{"formula": "YAu2As2", "sg": "P-3m1", "xc": "OFR2", "formation enthalpy [eV per atom]": -0.59}
{"formula": "cubic LiZrRhPb", "sg": "F-43m", "xc": "BLYP", "formation enthalpy [eV per atom]": -0.52}
{"formula": "rhombohedral KNaBa2Br6", "sg": "R3", "xc": "MACE-MPA-0+D3(BJ) (machine-learned potential)", "formation enthalpy [eV per atom]": -2.23}
{"formula": "monoclinic Sr2CdB2O6", "sg": "C2/m", "xc": "r2SCAN", "formation enthalpy [eV per atom]": -2.72}
{"formula": "cubic MgPdCuGa", "sg": "F-43m", "xc": "rVV10+SOC", "formation enthalpy [eV per atom]": -0.38}
{"formula": "rhombohedral WRu3C4", "sg": "R3m", "xc": "HSE06", "formation enthalpy [eV per atom]": 0.50}
{"formula": "cubic BaPbMo2O6", "sg": "Fm-3m", "xc": "LDA", "formation enthalpy [eV per atom]": -2.43}
{"formula": "hexagonal HfCuSn", "sg": "P-6m2", "xc": "HSE06", "formation enthalpy [eV per atom]": -0.28}